First-principles data

cubic Ti6PtIn in Pm-3 by DFT-PBEsol → heat of formation -0.4 eV per atom
tetragonal ordered Hf3Zr0.5Ti0.5As in P4/mmm by AM05 (remark: doubtful: it includes the strain energy of another functional's geometry) → heat of formation 0.1 eV per atom
monoclinic Ag2SiS3 in Cc by DFT-r2SCAN → heat of formation -0.5 eV per atom
orthorhombic CuBiO2 in Pma2 by SevenNet-0 (machine-learned potential) → heat of formation -0.8 eV per atom